{"compound": "Mg at the Σ5 (310)[001] symmetric tilt grain boundary in fcc Ir", "system": "substituting for Ir, 1.07 solute atoms per nm²", "method": "r²SCAN + Landauer transport", "remark": "this method missed its lab check on pure metals' clean boundaries; may not be converged", "solute-induced increase in specific grain boundary resistance [fΩ m²]": -0.021, "resistance–area product (RA) [fΩ m²]": 0.768, "mean electron reflection probability [%]": 61.1, "Landauer conductance per unit cross-sectional area [×10¹⁵ S/m²]": 0.7954}
{"compound": "tantalum at the Σ17 (410)[001] symmetric tilt grain boundary in fcc copper", "system": "occupying Cu lattice sites, 3.79 solutes per nm²", "method": "LAK + Landauer transport", "remark": "the same calculation in r2SCAN missed its lab check on pure metals' clean boundaries; may not be converged", "solute-induced increase in specific grain boundary resistance [fΩ m²]": 0.439, "resistance–area product (RA) [fΩ m²]": 0.572, "mean electron reflection probability [%]": 39.3, "Landauer conductance per unit cross-sectional area [×10¹⁵ S/m²]": 0.6872}
{"compound": "interstitial B at the Σ5 (310)[001] symmetric tilt grain boundary in θ-CuAl2", "system": "with 2.2 solute atoms per square nanometre", "method": "LAK + Landauer transport", "remark": "the same calculation in r2SCAN missed its lab check on pure metals' clean boundaries; may include another fault beside the boundary; may not be converged", "solute-induced increase in specific grain boundary resistance [fΩ m²]": 0.199, "resistance–area product (RA) [fΩ m²]": 0.723, "mean electron reflection probability [%]": 39.6, "Landauer conductance per unit cross-sectional area [×10¹⁵ S/m²]": 0.5482}
{"compound": "S at the Σ9 (114)[1-10] symmetric tilt boundary in body-centred cubic W", "system": "interstitial, 4.69 solute atoms/nm²", "method": "LAK + Landauer transport", "remark": "the same calculation in r2SCAN missed its lab check on pure metals' clean boundaries; the solute changed the boundary's structure; may not be converged", "solute-induced increase in specific grain boundary resistance [fΩ m²]": 0.49, "resistance–area product (RA) [fΩ m²]": 2.03, "mean electron reflection probability [%]": 60.8, "Landauer conductance per unit cross-sectional area [×10¹⁵ S/m²]": 0.2994}
{"compound": "zinc on the Ru sublattice at the Σ3 (111)[1-10] symmetric tilt grain boundary in RuAl with the CsCl structure", "system": "with 3.24 solute atoms per square nanometre", "method": "PBEsol + Landauer transport", "remark": "the same calculation in r2SCAN missed its lab check on pure metals' clean boundaries; may not be converged", "solute-induced increase in specific grain boundary resistance [fΩ m²]": 0.46, "resistance–area product (RA) [fΩ m²]": 1.96, "mean electron reflection probability [%]": 73.1, "Landauer conductance per unit cross-sectional area [×10¹⁵ S/m²]": 0.3728}
{"compound": "Mn at the Σ9 (221)[1-10] symmetric tilt grain boundary in bcc Mo", "system": "substituting for Mo, 1.12 solute atoms per nm²", "method": "r²SCAN + Landauer transport", "remark": "this method missed its lab check on pure metals' clean boundaries; what a magnetic solute adds depends strongly on the functional; the functionals differ on the solute's moment; may not be converged", "solute-induced increase in specific grain boundary resistance [fΩ m²]": -0.032, "resistance–area product (RA) [fΩ m²]": 0.862, "mean electron reflection probability [%]": 50.8, "Landauer conductance per unit cross-sectional area [×10¹⁵ S/m²]": 0.5891}
{"compound": "N at the Σ5 (001) twist grain boundary in fcc Rh", "system": "interstitial, 1.38 solute atoms per nm²", "method": "LAK + Landauer transport", "remark": "the same calculation in r2SCAN missed its lab check on pure metals' clean boundaries; may not be converged", "solute-induced increase in specific grain boundary resistance [fΩ m²]": 0.013}